Crystal & Space group & Theory & Electron eff. mass (ab plane) [m0] & Electron effective mass along [001] [m0] \\
\hline
FrIF$_6$ & R$\bar{3}$, no. 148 & r2SCAN & 3.0 & 4.0 \\